Ca₂Al₃ [Fdd2] by r²SCAN with the coupling to phonons -> Sommerfeld coefficient γ in r2SCAN, with any correction for spin-orbit coupling 7.59 mJ/(mol K²)
Cu₅Sn [C2/m] by Eliashberg theory (on r²SCAN's linear response, with PBEsol's spin-orbit correction) -> Sommerfeld coefficient γ in r2SCAN, with any correction for spin-orbit coupling 5.20 mJ/(mol K²), superconducting temperature by anisotropic Eliashberg theory in r2SCAN, with any correction for spin-orbit coupling 0.0 K, electron-phonon coupling λ 0.29, superconducting temperature by isotropic Eliashberg theory 0.0 K, product of λ and the phonons' mean square energy in r2SCAN, with any correction for spin-orbit coupling 64 meV², logarithmic mean energy of the phonons that couple in r2SCAN, with any correction for spin-orbit coupling 12.2 meV
HfTiCN [R3m] by Eliashberg theory (on r²SCAN's linear response, with PBEsol's spin-orbit correction) -> Sommerfeld coefficient γ in r2SCAN, with any correction for spin-orbit coupling 4.26 mJ/(mol K²), superconducting temperature by anisotropic Eliashberg theory in r2SCAN, with any correction for spin-orbit coupling 2.4 K, electron-phonon coupling λ 0.48, superconducting temperature by isotropic Eliashberg theory 2.1 K, spread of the superconducting gap over the Fermi surface in r2SCAN, with any correction for spin-orbit coupling 48 %, London penetration depth without defects 39 nm
La3CoGa10 [Immm], spin-orbit: if heavy by r²SCAN with the coupling to phonons -> Sommerfeld coefficient γ in r2SCAN, with any correction for spin-orbit coupling 16.46 mJ/(mol K²)